| Formula | Symmetry | Functional | Result | experiment |
|---|---|---|---|---|
| WRuNbTe6 | P-62c, hexagonal | r²SCAN+rVV10 | density 7.39 g/cm3; formation energy ΔEcp relative to the most competing phases 136 meV/atom; cohesive energy per atom 4.32 eV per atom; N(EF) 0.20 per eV per atom | - |
| lithium manganese oxide | P-4m2, tetragonal | r²SCAN+U | density 4.24 g/cm3; formation energy ΔEcp relative to the most competing phases 13 meV/atom | LiMn2O4 (spinel, Fd-3m): density 4.1 g/cm³ |
| stishovite (silica) | P42/mnm, tetragonal | DFT (r2SCAN) | density 4.27 g/cm3; formation energy ΔEcp relative to the most competing phases 143 meV/atom; cohesive energy per atom 6.33 eV per atom | density 4.28 g/cm³ (stishovite, calculated from X-ray cell), cohesive energy 1809.7 kJ/mol (stishovite, 298 K, enthalpy of atomisation from thermochemical data) |
| Al8IrRh7 | P4/mmm, tetragonal | DFT (r2SCAN) | density 8.85 g/cm3; formation energy ΔEcp relative to the most competing phases 0 meV/atom; cohesive energy per atom 5.77 eV per atom; N(EF) 0.24 per eV per atom | - |
| SiP2N4S | P-1, triclinic | DFT (r2SCAN) | density 2.63 g/cm3; formation energy ΔEcp relative to the most competing phases 35 meV/atom; cohesive energy per atom 4.80 eV per atom | - |
| LaSbSe | C2/m, monoclinic | r²SCAN+rVV10 | density 6.73 g/cm3; formation energy ΔEcp relative to the most competing phases 5 meV/atom; cohesive energy per atom 5.01 eV per atom; N(EF) 0.00 per eV per atom | - |
| VTiAgO5 | P21/m, monoclinic | DFT (r2SCAN) | density 4.75 g/cm3; formation energy ΔEcp relative to the most competing phases 59 meV/atom; cohesive energy per atom 5.65 eV per atom | - |
| zinc-blende MnSe | F-43m | r²SCAN+rVV10 | density 4.54 g/cm3; cohesive energy per atom 3.99 eV per atom | MnSe (Fm-3m): density 5.55 g/cm³ (288 K), cohesive energy 680 kJ/mol (heats of formation) |
| spinel Ti2CuS4 | - | DFT (r2SCAN) | density 3.84 g/cm3; formation energy ΔEcp relative to the most competing phases -25 meV/atom; cohesive energy per atom 4.94 eV per atom; N(EF) 0.46 per eV per atom | - |
| C54 titanium disilicide | Fddd, orthorhombic | DFT (r2SCAN) | density 4.11 g/cm3; formation energy ΔEcp relative to the most competing phases 25 meV/atom; N(EF) 0.35 per eV per atom | density 3.9 g/cm³ (orthorhombic) |
| Zr(CN2)2 | Pbcn | r²SCAN+rVV10 | density 2.74 g/cm3; formation energy ΔEcp relative to the most competing phases 76 meV/atom; cohesive energy per atom 6.40 eV per atom | - |
| Al3GaO6 | Pc, monoclinic | DFT (r2SCAN) | density 4.67 g/cm3; formation energy ΔEcp relative to the most competing phases 12 meV/atom; cohesive energy per atom 6.06 eV per atom | - |